Relaxed structures from a DFT study of Ga on Si's site at the C core of the Frank partial of vacancy type in SiC (P63mc)

They can include metastable forms and reference structures, such as a clean host or a free molecule. Learned potentials proposed many of the starting structures, and made any amorphous part.

The defect in the dipole's cell (C360GaSi359, charge -1), relaxed in r2SCAN:
720
Lattice="15.9459 -19.0004 0.0069 16.0182 19.0004 0.1043 0 0 12.3107" pbc="T T T"
Si 19.472 -8.433 0.049
C 21.251 -8.993 0.052
C 14.197 -6.488 0.05
C 19.481 -6.545 0.072
Si 15.982 -5.929 0.068
Si 21.235 -5.866 0.075
C 16.033 -4.059 0.104
C 21.253 -3.999 0.095
C 10.717 -3.713 0.065
Si 17.795 -3.437 0.11
Si 12.552 -3.337 0.103
C 8.985 2.855 0.121
Si 21.249 3.991 0.147
C 10.688 5.6 0.116
Si 7.114 5.749 0.066
C 16.011 5.929 0.123
C 21.276 5.852 0.107
Si 12.454 6.37 0.119
Si 17.77 6.572 0.116
C 7.125 7.66 0.063
C 12.467 8.25 0.097
C 17.768 8.463 0.091
Si 10.658 8.678 0.087
Si 15.99 9.077 0.091
C 10.662 10.561 0.065
C 17.876 -1.564 0.15
C 12.701 -1.513 0.185
Si 10.989 -0.872 0.231
Si 16.135 -0.935 0.161
Si 21.36 -0.914 0.151
C 16.128 0.93 0.193
Si 14.389 1.548 0.207
Si 19.54 1.551 0.223
C 14.295 3.408 0.162
C 19.493 3.422 0.157
Si 10.726 3.735 0.154
Si 16.031 4.055 0.153
C 11.038 0.915 0.291
C 21.277 0.916 0.305
Si 9.201 0.998 0.394
Ga 6.317 0.243 1.187
C 25.255 0.461 1.346
C 8.004 -3.32 1.405
C 2.609 -2.918 1.446
Si 4.435 -2.297 1.422
C 4.362 -0.398 1.361
Si 0.78 0.321 1.426
C 16.778 -16.753 1.471
C 18.615 -14.197 1.521
C 13.231 -14.037 1.501
Si 15.031 -13.489 1.513
Si 20.405 -13.51 1.549
C 15.041 -11.569 1.543
C 9.73 -11.098 1.518
Si 13.285 -10.822 1.536
C 7.944 -8.386 1.502
Si 11.514 -8.146 1.539
C 6.166 -5.672 1.477
Si 7.972 -5.216 1.462
Si 24.229 -1.105 1.538
C 30.88 -0.308 1.538
Si 27.182 0.531 1.479
C 6.347 2.412 1.496
Si 2.667 2.875 1.473
C 20.398 -11.578 1.574
Si 18.606 -10.994 1.562
C 18.597 -9.093 1.581
C 13.266 -8.931 1.555
C 23.924 -8.746 1.601
Si 16.829 -8.456 1.577
Si 22.117 -8.305 1.596
C 16.844 -6.566 1.604
C 22.117 -6.436 1.61
C 11.522 -6.267 1.557
Si 18.61 -5.936 1.614
Si 13.34 -5.832 1.591
Si 23.865 -5.712 1.6
C 18.648 -4.063 1.642
C 13.402 -3.984 1.638
C 23.843 -3.891 1.598
Si 15.184 -3.417 1.649
Si 20.397 -3.404 1.642
Si 9.82 -3.014 1.607
Si 25.497 -2.979 1.592
C 29.104 -2.936 1.566
C 27.363 2.521 1.563
Si 29.186 3.026 1.575
Si 8.026 3.321 1.631
Si 23.877 3.802 1.578
C 8.035 5.234 1.618
C 23.932 5.648 1.589
Si 25.753 6.005 1.601
Si 9.774 6.097 1.646
Si 20.414 6.51 1.644
C 9.797 7.983 1.628
Si 7.981 8.373 1.605
C 15.123 8.421 1.634
C 20.417 8.392 1.622
Si 23.993 8.727 1.609
Si 13.328 8.938 1.631
Si 18.655 9.079 1.625
C 13.318 10.838 1.608
C 18.64 10.976 1.606
Si 11.509 11.296 1.602
Si 22.202 11.422 1.602
Si 16.855 11.632 1.604
C 11.494 13.211 1.589
C 16.834 13.549 1.583
Si 13.215 14.086 1.581
Si 18.631 14.172 1.577
Si 14.967 16.753 1.555
C 15.282 -1.554 1.698
C 20.493 -1.544 1.684
Si 13.553 -0.916 1.723
Si 18.733 -0.937 1.694
Si 16.96 1.562 1.731
C 11.68 3.318 1.703
C 16.897 3.438 1.695
C 22.092 3.36 1.691
Si 13.408 3.986 1.695
Si 18.641 4.056 1.691
C 13.372 5.839 1.663
C 18.641 5.932 1.658
Si 15.124 6.534 1.658
C 9.967 -1.188 1.798
C 13.57 0.926 1.754
C 18.698 0.928 1.752
Si 11.824 1.502 1.803
Si 22.167 1.515 1.883
C 8.772 -0.093 2.053
C 7.325 -0.6 2.662
Si 24.477 1.276 2.832
Si 7.188 -2.497 2.9
Si 3.545 0.293 2.915
C 14.036 -16.692 3.005
Si 15.873 -16.099 3.015
C 15.911 -14.172 3.048
Si 12.381 -13.297 3.044
Si 8.846 -7.846 3.04
C 8.834 -5.951 3.02
Si 5.313 -4.938 3.007
C 5.344 -3.004 2.968
C 1.69 -0.327 2.966
C 28.052 -0.271 3.04
C 3.583 2.238 3.002
Si 5.407 2.933 3.026
Si 17.713 -13.556 3.063
C 17.716 -11.634 3.094
C 12.382 -11.384 3.071
Si 15.942 -10.969 3.087
Si 21.262 -10.882 3.123
Si 10.636 -10.567 3.06
C 15.935 -9.073 3.109
C 21.251 -8.993 3.13
C 10.6 -8.678 3.071
Si 14.178 -8.366 3.101
Si 19.472 -8.433 3.127
Si 24.798 -8.042 3.141
C 14.197 -6.489 3.128
C 19.481 -6.545 3.149
C 24.799 -6.17 3.139
Si 15.982 -5.929 3.146
Si 10.661 -5.571 3.095
Si 26.52 -5.271 3.135
C 10.714 -3.711 3.145
Si 22.991 -3.317 3.136
C 26.491 -3.341 3.128
Si 28.155 -2.335 3.101
C 23.156 -1.42 3.11
Si 29.955 0.355 3.074
C 24.696 3.094 3.095
Si 26.542 3.326 3.112
C 5.373 4.898 3.091
C 26.6 5.248 3.136
Si 7.115 5.75 3.144
Si 23.074 6.332 3.139
C 7.125 7.66 3.143
C 23.076 8.205 3.146
C 10.662 10.562 3.143
C 21.303 10.848 3.144
C 15.973 10.979 3.148
Si 14.173 11.55 3.143
Si 19.538 11.59 3.142
C 14.143 13.491 3.123
C 19.527 13.506 3.12
Si 15.925 14.186 3.118
C 15.894 16.113 3.097
Si 17.72 16.749 3.085
Si 21.235 -5.866 3.152
C 16.033 -4.059 3.182
C 21.253 -3.999 3.172
Si 17.796 -3.437 3.188
Si 12.55 -3.336 3.181
C 17.877 -1.564 3.228
Si 16.135 -0.935 3.238
Si 21.36 -0.914 3.229
C 8.992 2.865 3.193
C 14.295 3.409 3.239
C 19.493 3.422 3.234
Si 10.73 3.74 3.229
Si 21.248 3.991 3.225
Si 16.032 4.056 3.23
C 10.689 5.603 3.193
C 16.011 5.929 3.201
C 21.276 5.852 3.185
Si 12.455 6.371 3.197
Si 17.77 6.572 3.193
C 12.468 8.251 3.175
C 17.768 8.464 3.169
Si 10.659 8.679 3.164
Si 21.321 8.96 3.156
Si 15.99 9.077 3.169
C 12.698 -1.512 3.264
Si 10.984 -0.871 3.308
C 16.128 0.93 3.27
Si 14.39 1.549 3.283
Si 19.54 1.551 3.3
C 11.048 0.917 3.37
C 21.277 0.916 3.383
Si 9.222 1.018 3.468
Si 6.38 0.207 4.268
C 4.494 -0.359 4.419
C 25.255 0.461 4.424
C 16.778 -16.752 4.549
Si 7.971 -5.222 4.543
C 8.002 -3.329 4.489
C 2.624 -2.902 4.522
Si 4.459 -2.302 4.492
Si 0.779 0.322 4.506
Si 2.666 2.876 4.545
C 18.615 -14.197 4.6
C 13.231 -14.037 4.578
Si 15.031 -13.488 4.591
Si 20.403 -13.507 4.629
C 15.04 -11.569 4.62
C 9.729 -11.098 4.596
Si 18.606 -10.993 4.641
Si 13.285 -10.822 4.614
C 13.266 -8.931 4.632
C 7.944 -8.386 4.579
Si 11.514 -8.147 4.616
C 11.522 -6.267 4.634
C 6.164 -5.674 4.554
C 29.105 -2.935 4.645
Si 24.229 -1.105 4.616
C 30.881 -0.307 4.619
Si 27.182 0.531 4.557
C 6.351 2.293 4.553
C 27.362 2.521 4.64
Si 14.967 16.754 4.633
C 20.397 -11.578 4.656
C 18.596 -9.093 4.659
C 23.924 -8.747 4.679
Si 16.829 -8.455 4.655
Si 22.118 -8.305 4.674
C 16.845 -6.566 4.681
C 22.117 -6.436 4.688
Si 18.61 -5.936 4.692
Si 13.34 -5.832 4.669
Si 23.865 -5.712 4.678
C 18.648 -4.063 4.72
C 13.402 -3.984 4.715
C 23.843 -3.891 4.675
Si 15.184 -3.418 4.727
Si 20.397 -3.404 4.72
Si 9.816 -3.013 4.685
Si 25.497 -2.978 4.67
Si 29.186 3.026 4.653
Si 8.037 3.303 4.705
Si 23.877 3.802 4.655
C 8.029 5.219 4.695
C 23.932 5.648 4.666
C 13.372 5.84 4.74
C 18.641 5.932 4.736
Si 25.753 6.005 4.679
Si 9.775 6.093 4.723
Si 15.124 6.535 4.736
Si 20.414 6.51 4.721
C 9.796 7.98 4.706
Si 7.98 8.373 4.684
C 15.123 8.421 4.713
C 20.417 8.392 4.7
Si 23.993 8.726 4.686
Si 13.328 8.939 4.709
Si 18.655 9.079 4.703
C 13.318 10.839 4.686
C 18.641 10.976 4.685
Si 11.51 11.296 4.68
Si 22.201 11.42 4.68
Si 16.857 11.634 4.682
C 11.494 13.212 4.667
C 16.839 13.555 4.661
Si 13.215 14.086 4.659
Si 18.639 14.177 4.653
C 15.283 -1.554 4.775
C 20.493 -1.544 4.761
Si 13.554 -0.916 4.8
Si 18.734 -0.937 4.771
C 13.573 0.926 4.832
C 18.698 0.928 4.829
Si 16.96 1.562 4.809
C 11.682 3.321 4.781
C 16.897 3.439 4.773
C 22.092 3.36 4.768
Si 13.41 3.988 4.773
Si 18.641 4.056 4.769
C 9.954 -1.181 4.876
Si 11.831 1.505 4.881
Si 22.167 1.515 4.961
C 8.77 -0.067 5.124
C 7.285 -0.554 5.692
Si 24.477 1.276 5.91
C 5.347 -3.002 6.046
Si 7.186 -2.507 5.976
C 1.716 -0.324 6.032
Si 3.573 0.304 5.989
C 14.037 -16.691 6.083
Si 15.873 -16.098 6.092
C 15.911 -14.172 6.126
Si 17.712 -13.557 6.141
Si 12.381 -13.297 6.122
C 12.382 -11.384 6.148
Si 10.636 -10.568 6.138
C 10.6 -8.679 6.148
Si 8.847 -7.848 6.119
C 8.835 -5.953 6.098
Si 5.315 -4.942 6.085
C 28.053 -0.27 6.119
C 3.586 2.238 6.077
Si 5.408 2.906 6.099
C 17.715 -11.635 6.172
Si 15.942 -10.969 6.165
Si 21.263 -10.883 6.201
C 15.935 -9.073 6.186
C 21.252 -8.993 6.208
Si 14.178 -8.366 6.178
Si 19.473 -8.434 6.204
Si 24.798 -8.043 6.219
C 14.198 -6.489 6.205
C 19.481 -6.545 6.227
C 24.799 -6.17 6.216
Si 15.983 -5.929 6.223
Si 21.236 -5.866 6.23
Si 10.662 -5.571 6.172
Si 26.52 -5.271 6.212
C 21.253 -3.999 6.25
C 10.714 -3.71 6.22
Si 22.991 -3.317 6.214
C 26.491 -3.34 6.206
Si 28.155 -2.335 6.178
C 23.156 -1.42 6.188
Si 29.955 0.355 6.152
C 24.696 3.094 6.173
Si 26.542 3.326 6.189
C 5.381 4.876 6.158
C 26.6 5.248 6.213
Si 7.116 5.744 6.221
Si 23.074 6.332 6.217
C 7.125 7.655 6.22
C 23.076 8.205 6.224
C 17.768 8.464 6.247
Si 10.658 8.678 6.242
Si 21.321 8.959 6.234
Si 15.991 9.078 6.247
C 10.662 10.561 6.221
C 21.304 10.848 6.222
C 15.974 10.981 6.225
Si 14.174 11.551 6.22
Si 19.538 11.59 6.219
C 14.146 13.493 6.201
C 19.528 13.508 6.198
Si 15.928 14.189 6.196
C 15.9 16.117 6.174
Si 17.729 16.753 6.162
C 16.034 -4.059 6.259
Si 17.796 -3.437 6.265
Si 12.551 -3.337 6.257
C 17.878 -1.564 6.305
C 12.698 -1.512 6.339
Si 16.137 -0.935 6.315
Si 21.36 -0.914 6.306
C 16.13 0.93 6.348
C 8.992 2.864 6.274
C 14.296 3.409 6.317
C 19.493 3.422 6.312
Si 10.733 3.742 6.308
Si 21.248 3.991 6.303
Si 16.032 4.056 6.308
C 10.689 5.603 6.271
C 16.011 5.93 6.279
C 21.275 5.852 6.262
Si 12.456 6.371 6.274
Si 17.77 6.572 6.271
C 12.467 8.251 6.252
Si 10.985 -0.871 6.384
C 11.051 0.918 6.445
Si 14.392 1.549 6.361
Si 19.54 1.551 6.378
C 21.277 0.916 6.46
Si 9.228 1.022 6.55
Si 6.36 0.23 7.369
C 4.493 -0.355 7.502
C 25.254 0.462 7.501
C 16.781 -16.752 7.625
C 6.166 -5.672 7.632
Si 7.973 -5.22 7.618
C 8.003 -3.317 7.563
C 2.628 -2.9 7.601
Si 4.462 -2.302 7.575
Si 0.791 0.324 7.581
Si 27.181 0.531 7.634
C 6.349 2.289 7.634
Si 2.667 2.876 7.625
C 18.616 -14.199 7.676
C 13.23 -14.037 7.656
Si 15.03 -13.488 7.669
Si 20.407 -13.518 7.703
C 15.04 -11.569 7.698
C 20.399 -11.585 7.73
C 9.729 -11.098 7.674
Si 18.607 -10.996 7.717
Si 13.285 -10.822 7.692
C 18.598 -9.095 7.737
C 13.266 -8.931 7.71
Si 16.83 -8.456 7.732
C 7.944 -8.387 7.657
Si 11.514 -8.147 7.693
C 11.523 -6.267 7.71
Si 13.341 -5.832 7.746
Si 25.496 -2.978 7.748
C 29.107 -2.934 7.722
Si 24.229 -1.104 7.694
C 30.888 -0.306 7.693
C 27.362 2.521 7.718
Si 29.186 3.026 7.731
Si 23.877 3.802 7.733
C 23.932 5.648 7.744
C 11.495 13.212 7.745
C 16.841 13.556 7.739
Si 13.216 14.087 7.736
Si 18.64 14.178 7.732
Si 14.971 16.755 7.71
C 23.924 -8.748 7.756
Si 22.118 -8.305 7.751
C 16.845 -6.567 7.759
C 22.118 -6.436 7.766
Si 18.61 -5.936 7.769
Si 23.865 -5.712 7.756
C 18.648 -4.063 7.798
C 13.404 -3.984 7.791
C 23.843 -3.891 7.753
Si 15.185 -3.418 7.803
Si 20.397 -3.404 7.797
Si 9.821 -3.011 7.762
C 20.493 -1.544 7.839
Si 18.734 -0.937 7.849
Si 8.039 3.302 7.787
C 22.092 3.36 7.846
Si 18.641 4.056 7.847
C 8.029 5.217 7.774
C 13.372 5.84 7.818
C 18.641 5.932 7.814
Si 25.753 6.005 7.757
Si 9.775 6.092 7.802
Si 15.125 6.535 7.814
Si 20.415 6.51 7.799
C 9.796 7.979 7.784
Si 7.98 8.372 7.761
C 15.123 8.422 7.79
C 20.417 8.392 7.777
Si 23.993 8.726 7.764
Si 13.328 8.939 7.787
Si 18.655 9.08 7.781
C 13.319 10.839 7.763
C 18.641 10.978 7.762
Si 11.51 11.296 7.757
Si 22.202 11.42 7.758
Si 16.858 11.635 7.76
C 15.285 -1.554 7.851
Si 13.556 -0.916 7.875
C 13.575 0.926 7.909
C 18.698 0.928 7.907
Si 16.96 1.562 7.887
C 11.682 3.32 7.859
C 16.897 3.438 7.851
Si 13.41 3.988 7.851
C 9.961 -1.181 7.951
Si 11.833 1.505 7.959
Si 22.167 1.515 8.038
C 8.777 -0.067 8.186
C 7.294 -0.553 8.747
Si 24.477 1.276 8.988
C 5.35 -2.998 9.126
Si 7.19 -2.501 9.06
C 1.715 -0.323 9.111
Si 3.571 0.306 9.08
C 14.037 -16.691 9.16
Si 15.874 -16.098 9.17
C 15.911 -14.171 9.202
Si 17.712 -13.557 9.219
Si 12.381 -13.297 9.2
C 17.715 -11.635 9.249
C 12.382 -11.384 9.226
Si 15.942 -10.969 9.242
Si 10.636 -10.568 9.216
C 10.601 -8.679 9.226
Si 8.847 -7.848 9.195
C 8.837 -5.954 9.172
Si 10.664 -5.573 9.248
Si 5.317 -4.94 9.165
C 28.053 -0.27 9.194
Si 29.955 0.355 9.227
C 3.586 2.239 9.157
Si 5.408 2.907 9.188
C 5.38 4.876 9.235
Si 17.729 16.753 9.242
Si 21.263 -10.883 9.276
C 15.935 -9.073 9.264
C 21.252 -8.993 9.284
Si 14.178 -8.366 9.256
Si 19.473 -8.434 9.282
Si 24.798 -8.043 9.296
C 14.198 -6.489 9.283
C 19.481 -6.545 9.305
C 24.799 -6.17 9.294
Si 15.982 -5.929 9.301
Si 21.236 -5.866 9.308
Si 26.52 -5.271 9.29
C 16.034 -4.059 9.337
C 21.253 -3.999 9.328
C 10.718 -3.712 9.295
Si 17.796 -3.437 9.343
Si 12.554 -3.338 9.334
Si 22.991 -3.317 9.291
C 26.491 -3.34 9.283
Si 28.155 -2.335 9.255
C 23.156 -1.42 9.265
C 24.696 3.094 9.25
Si 26.542 3.326 9.267
C 26.6 5.248 9.291
C 10.688 5.601 9.349
Si 7.116 5.743 9.3
C 21.276 5.852 9.34
Si 23.074 6.332 9.295
Si 17.77 6.572 9.349
C 7.125 7.655 9.297
C 23.076 8.205 9.302
C 12.467 8.251 9.33
C 17.768 8.464 9.324
Si 10.658 8.677 9.32
Si 21.321 8.96 9.312
Si 15.991 9.078 9.324
C 10.662 10.561 9.298
C 21.304 10.849 9.3
C 15.974 10.981 9.303
Si 14.174 11.551 9.298
Si 19.539 11.591 9.297
C 14.146 13.493 9.278
C 19.53 13.51 9.276
Si 15.929 14.189 9.274
C 15.901 16.118 9.252
C 17.877 -1.564 9.383
C 12.705 -1.514 9.414
Si 16.136 -0.935 9.393
Si 21.36 -0.914 9.384
C 16.128 0.93 9.426
Si 14.39 1.549 9.44
C 8.991 2.859 9.353
C 14.295 3.409 9.395
C 19.493 3.422 9.39
Si 10.732 3.739 9.387
Si 21.248 3.991 9.38
Si 16.032 4.056 9.386
C 16.011 5.929 9.357
Si 12.455 6.371 9.352
Si 10.996 -0.873 9.46
C 11.053 0.916 9.519
C 21.277 0.916 9.538
Si 19.54 1.551 9.456
Si 9.23 1.014 9.624
Si 6.363 0.219 10.463
C 8.011 -3.331 10.635
C 4.49 -0.356 10.589
C 25.255 0.461 10.579
C 16.779 -16.752 10.702
C 13.231 -14.037 10.733
Si 15.031 -13.489 10.746
C 7.945 -8.386 10.734
C 6.167 -5.671 10.711
Si 7.976 -5.224 10.693
C 2.626 -2.899 10.679
Si 4.463 -2.299 10.658
Si 0.778 0.323 10.657
Si 27.182 0.531 10.711
C 6.348 2.293 10.718
Si 2.668 2.875 10.708
C 18.615 -14.198 10.753
Si 20.403 -13.509 10.779
C 15.04 -11.569 10.776
C 20.397 -11.579 10.804
C 9.73 -11.098 10.751
Si 18.606 -10.994 10.794
Si 13.285 -10.822 10.769
C 18.596 -9.093 10.814
C 13.266 -8.931 10.787
C 23.924 -8.747 10.833
Si 16.829 -8.456 10.81
Si 22.118 -8.305 10.829
Si 11.514 -8.147 10.771
C 16.844 -6.566 10.837
C 22.117 -6.436 10.843
C 11.522 -6.267 10.788
Si 18.61 -5.936 10.847
Si 13.34 -5.832 10.824
Si 23.865 -5.712 10.833
C 23.843 -3.891 10.83
Si 9.827 -3.017 10.837
Si 25.497 -2.978 10.825
C 29.105 -2.935 10.799
Si 24.229 -1.105 10.771
C 30.88 -0.306 10.766
C 27.363 2.521 10.795
Si 29.186 3.026 10.808
Si 23.877 3.802 10.811
C 23.932 5.648 10.822
Si 25.753 6.005 10.835
Si 7.98 8.373 10.838
Si 23.993 8.727 10.842
C 13.318 10.839 10.84
C 18.641 10.977 10.84
Si 11.51 11.296 10.835
Si 22.202 11.421 10.836
Si 16.858 11.634 10.837
C 11.494 13.212 10.822
C 16.84 13.556 10.817
Si 13.215 14.086 10.814
Si 18.64 14.179 10.811
Si 14.968 16.755 10.787
C 18.648 -4.063 10.875
C 13.403 -3.984 10.87
Si 15.185 -3.418 10.882
Si 20.397 -3.404 10.875
C 15.283 -1.554 10.93
C 20.492 -1.544 10.917
Si 18.733 -0.937 10.927
Si 8.036 3.299 10.869
C 11.68 3.318 10.938
C 16.897 3.438 10.929
C 22.092 3.36 10.924
Si 13.408 3.986 10.929
Si 18.641 4.056 10.924
C 8.029 5.217 10.852
C 13.372 5.839 10.896
C 18.641 5.932 10.891
Si 9.774 6.092 10.88
Si 15.124 6.534 10.891
Si 20.414 6.51 10.877
C 9.796 7.979 10.861
C 15.122 8.421 10.867
C 20.417 8.392 10.855
Si 13.328 8.938 10.864
Si 18.655 9.08 10.859
C 9.982 -1.19 11.02
Si 13.554 -0.917 10.955
C 13.57 0.925 10.988
C 18.698 0.928 10.985
Si 11.825 1.502 11.04
Si 16.959 1.562 10.965
Si 22.167 1.515 11.116
C 8.793 -0.094 11.247
C 7.344 -0.614 11.753
Si 7.194 -2.496 12.12
Si 24.477 1.276 12.065
C 14.037 -16.692 12.237
Si 15.873 -16.099 12.248
Si 5.316 -4.934 12.243
C 5.348 -2.994 12.205
C 1.689 -0.325 12.179
Si 3.546 0.296 12.166
C 3.585 2.239 12.238
C 15.911 -14.172 12.28
Si 17.713 -13.556 12.296
Si 12.381 -13.297 12.277
C 17.716 -11.634 12.326
C 12.382 -11.384 12.304
Si 15.942 -10.969 12.32
Si 10.637 -10.567 12.293
C 15.935 -9.073 12.342
C 10.6 -8.678 12.304
Si 14.178 -8.366 12.334
Si 8.847 -7.847 12.274
C 8.835 -5.952 12.252
Si 10.663 -5.572 12.328
Si 28.155 -2.335 12.333
C 23.156 -1.421 12.343
C 28.052 -0.271 12.272
Si 29.955 0.355 12.305
Si 5.41 2.927 12.275
C 24.697 3.094 12.328
Si 26.543 3.326 12.345
C 5.373 4.896 12.305
C 15.894 16.114 12.329
Si 17.721 16.751 12.32
Si 21.262 -10.883 12.354
Si 24.797 -8.043 12.374
C 24.799 -6.17 12.371
Si 26.52 -5.271 12.367
Si 22.991 -3.317 12.369
C 26.491 -3.341 12.361
C 26.6 5.248 12.369
Si 23.074 6.332 12.373
C 23.076 8.205 12.379
Si 21.321 8.96 12.389
C 21.304 10.848 12.377
C 15.973 10.979 12.379
Si 14.173 11.55 12.375
Si 19.539 11.591 12.375
C 14.144 13.491 12.355
C 19.529 13.509 12.354
Si 15.926 14.187 12.352
